DFT results

Calculations on RuTaSi [Pnma] with r²SCAN, from the optical spectrum yield a plasma frequency of the Drude term of 3.19 eV.
With PBEsol, from the optical spectrum, we obtain for Rh2BaB2 [I4/mmm] (wavelength: 633, thickness: 10) a plasma frequency of the Drude term of 3.21 eV.
Calculations on Mo3SiP2 [P-62m] (wavelength: 633, thickness: 10) with r²SCAN, from the optical spectrum yield a plasma frequency of the Drude term of 4.52 eV.
With r²SCAN, from the optical spectrum, we obtain for Zr2NCl2 [P-3m1] a plasma frequency of the Drude term of 4.30 eV.
With PBEsol, from the optical spectrum, we obtain for ordered Mg0.25Cd0.75Ag [R-3m] (wavelength: 633, thickness: 10) a plasma frequency of the Drude term of 7.71 eV.
With r²SCAN, from the optical spectrum, we obtain for Tl5Ca2Sb [P4/mmm] a plasma frequency of the Drude term of 6.37 eV.
With r²SCAN, from the optical spectrum, we obtain for Bi2AgLa [P4/nmm] (wavelength: 633, thickness: 10) a plasma frequency of the Drude term of 4.43 eV.
Calculations on Zr4NCl6 [P-3m1] with r²SCAN+rVV10, from the optical spectrum yield a plasma frequency of the Drude term of 2.78 eV.
With r²SCAN+rVV10, from the optical spectrum, we obtain for AgLi4I [R-3m] a plasma frequency of the Drude term of 3.34 eV.
With r²SCAN, from the optical spectrum, we obtain for K2Mg8Cd9 [R-3m] a plasma frequency of the Drude term of 4.26 eV.
Calculations on Sr2K2Sb4I3 [I4/mmm] with r²SCAN, from the optical spectrum yield a plasma frequency of the Drude term of 4.86 eV.
With r²SCAN, from the optical spectrum, we obtain for TiOF [Pmmn] a plasma frequency of the Drude term of 3.77 eV.
With r²SCAN, from the optical spectrum, we obtain for Pd4Mg3LiSb4 [P-43m] a plasma frequency of the Drude term of 6.21 eV.
With r²SCAN+rVV10, from the optical spectrum, we obtain for In3HgBa [I4mm] a plasma frequency of the Drude term of 5.09 eV.
With r²SCAN+rVV10, from the optical spectrum, we obtain for HfRbS2 [P6_3/mmc] a plasma frequency of the Drude term of 3.89 eV.
Calculations on SnCuY [P6_3mc] with r²SCAN, from the optical spectrum yield a plasma frequency of the Drude term of 1.93 eV.
Calculations on TlTe3 [Cmcm] with r²SCAN+rVV10, from the optical spectrum yield a plasma frequency of the Drude term of 7.32 eV.
With r²SCAN, from the optical spectrum, we obtain for PdCaAs [P-6m2] a plasma frequency of the Drude term of 5.18 eV.
Calculations on YSeS [P4/nmm] with r²SCAN+rVV10, from the optical spectrum yield a plasma frequency of the Drude term of 5.86 eV.
Calculations on PtTeI [P4_2/mmc] with r²SCAN+rVV10, from the optical spectrum yield a plasma frequency of the Drude term of 4.40 eV.
With r²SCAN, from the optical spectrum, we obtain for ThSi2-type BaGe2 a plasma frequency of the Drude term of 2.76 eV.
Calculations on Ga8Ca3 [Immm] with r²SCAN, from the optical spectrum yield a plasma frequency of the Drude term of 4.33 eV.
Calculations on NbHgS2 [P-6m2] (wavelength: 633, thickness: 10) with r²SCAN, from the optical spectrum yield a plasma frequency of the Drude term of 3.59 eV.
Calculations on Zr2YS4 [C2/m] with r²SCAN, from the optical spectrum yield a plasma frequency of the Drude term of 4.53 eV.